Simulation summary

According to scalar-relativistic r2SCAN, the isolated neutral N–Ti diatomic system (lowest state found, positive when the dipole vector (− to +) points toward Ti) has a dipole moment μ at an interatomic distance of 0.8 Å of -3.10 D, a dipole moment μ at an interatomic distance of 0.9 Å of -2.82 D, a dipole moment μ at an interatomic distance of 1 Å of -1.97 D, a dipole moment μ at an interatomic distance of 1.1 Å of -0.89 D, a dipole moment μ at an interatomic distance of 1.2 Å of 0.25 D and a dipole moment μ at an interatomic distance of 1.3 Å of 1.32 D. According to DFT (r2SCAN), an In atom (bonded to 5 O; to 6 O without the defect; 3.83 Å from the defect) at interstitial H (charge -1; as a hydroxyl; nearest metals Ga at 2.3 Å, In at 2.5 Å, Ga at 2.6 Å, In at 2.8 Å and Ga at 2.9 Å) in a-InGaZnO (In:Ga:Zn = 1:2:1) (remark: not checked against measurements; a learned potential made the glass; it may ionize in a larger cell; metals trap two of the electrons, and in HSE06 such forms are almost never as stable as charge +1; includes a lasting rearrangement of the glass; without the cell's charged background, about 0.2 eV higher per unit of positive charge; with the core hole its sign may differ) has an initial-state In 1s core-level shift (CLS) from the mean In binding energy in the defect-free film of -0.01 eV and a ΔEB(In 1s, initial state) with respect to the same site in the defect-free cell of 0.04 eV. At the transition-state theory on HSE06-D3(BJ)//r2SCAN+rVV10 level, the reaction O-H* + HBpin → O-B(pin)* + H2 (HBpin = pinacolborane) on a-SiO2 (4.1 OH/nm²) (in-plane cell area 1.45 nm², pressure of the gas 10 Pa) (remark: not checked against measurements; one patch of a glass that a learned potential made; the slab has a lower form) shows a log10 k_des (k_des in s⁻¹) for the gaseous product at 250 °C of 12.8. At the r2SCAN-D4//ωB97X-D3(BJ) level, the capture of a free electron by vapor-phase CF3CHF with dissociation to CF3⁻ + CHF (parent molecule: 1,2,2,2-tetrafluoroethyl radical) (remark: not checked against measurements) shows a thermochemical threshold at 0 K of 2.46 eV.